compound	symmetry	case	theory	remark	result
Mg3NbAu4	P4/mmm, #123	ε_biax = +1% in the (001) plane	DFT-r2SCAN	doubtful: the k-mesh, or the interpolation on it, may be too coarse	density of states N(E) averaged over approximately E_F ± 0.2 eV 0.390 states/eV per atom
Ti2FeCo	P4/mmm	-	SCAN	-	density of states N(E) averaged over approximately E_F ± 0.2 eV 0.523 states/eV per atom; mean magnitude of the group velocity on the Fermi surface 4.013 10⁵ m/s; near-E_F spin polarization 57.17 %; largest single-site spin moment (m_max) 1.233 μB
LaPtAlGe	Cmcm	+2% uniaxial strain along [010]	r²SCAN+rVV10	-	density of states N(E) averaged over approximately E_F ± 0.2 eV 0.569 states/eV per atom
Zn7InN2	P4/mmm	on the lattice of Mn7InN2	SOGGA	doubtful	density of states N(E) averaged over approximately E_F ± 0.2 eV 0.236 states/eV per atom
Rh5Cu3	Cmmm, #65	-	HSE12s	-	density of states N(E) averaged over approximately E_F ± 0.2 eV 0.673 states/eV per atom; Voigt–Reuss–Hill shear modulus 85.86 GPa; Hill-averaged Young's modulus 226.7 GPa; isotropic Poisson ratio (VRH) 0.320; polycrystalline longitudinal sound velocity 5.374 km/s; aggregate shear-wave velocity V_S 2.765 km/s
Co3Cu3Sn2	Pmmm, #47	+2% [010] uniaxial strain	vdW-DF-cx	-	density of states N(E) averaged over approximately E_F ± 0.2 eV 1.026 states/eV per atom; near-E_F spin polarization -47.04 %; largest single-site spin moment (m_max) 0.920 μB
NbPtIn	P-62m, #189	lattice parameters set to ZrPtIn values	DFT-r2SCAN	-	density of states N(E) averaged over approximately E_F ± 0.2 eV 1.159 states/eV per atom
yttrium hexaboride	Pm-3m, #221	ε = +3% along [111], all other strain components zero	PBEsol+SOC	-	density of states N(E) averaged over approximately E_F ± 0.2 eV 0.125 states/eV per atom